Q: What does DFT-r2SCAN give for a $\mathrm{V_{Au}}$ (q = 0) center in Au$_{4}$Ti (No. 87) (Au-rich)?
A: The formation energy is 0.7 eV.

Task: estimate the DFT-r2SCAN result for the (310) surface of AlF3 (P4/mbm) (ending in AlF3 over 2 F).
Answer: out-of-plane displacement of outer aluminum atoms (positive away from the slab centre) -0.65 Å

Task: estimate the DFT-HSE06 result for Te on In's site in AgInTe2 (I-42d).
Answer: (+1/0) charge transition level above the VBM 0.41 eV, (+1/0) charge transition level below the CBM 0.58 eV, (0/-1) charge transition level above the VBM 0.62 eV and (0/-1) charge transition level below the CBM 0.37 eV

Q: What does r²SCAN+U give for a $\mathrm{V_{Mn}}$ (q = 0) center in wolframite-type MoMnO$_{4}$ (Mn-rich)?
A: The formation energy is 5.2 eV.

Task: estimate the PBE0 result for the $\mathrm{O_{i}}$–$\mathrm{O_{i}}$ complex in beta-Si$_{3}$N$_{4}$ (No. 176) (remark: O_i–O_i(-4) may not be converged; O_i–O_i can rearrange into a lower defect; the host may rearrange around O_i(-2)).
Answer: binding energy for $\mathrm{O_{i}}$ (q = -2) + $\mathrm{O_{i}}$ (q = -2) ⇌ ($\mathrm{O_{i}}$–$\mathrm{O_{i}}$) (q = -4) (positive = bound) -1.29 eV

Task: estimate the DFT-r2SCAN result for V$_{2}$Ca$_{2}$SrO$_{8}$(0001) surface (No. 148) (outermost layer Ca, subsurface 3 O, from the bulk band edges).
Answer: electron affinity (EA) 1.2 eV

Q: What does DFT-r2SCAN give for trigonal Ti$_{2}$C(10$\bar{1}$4) surface (No. 166) (outermost layer Ti$_{2}$C, subsurface Ti$_{2}$C)?
A: The E$_{vac}$ − E$_{F}$ is 3.9 eV.

Q: What does r²SCAN+rVV10 with HSE06 band edges give for Ge on Se's site in beta-GeSe2 (P21/c) (site 4e at 0.17 0.02 0.19)?
A: The zero-phonon energy for electron capture at a centre of charge +2 is 1.76 eV, the lattice reorganization energy λ (e⁻ capture, initial q = +2) is 0.69 eV, the ⟨ħω⟩ (e⁻ capture, initial q = +2) is 10 meV, the Huang–Rhys factor S (lower bound, electron capture, q = +2) is 66.9, the configuration-coordinate crossing-point barrier for electron capture by the +2 charge state is 0.41 eV and the free-to-bound emission peak (radiative electron capture, initial q = +2) is 1.06 eV.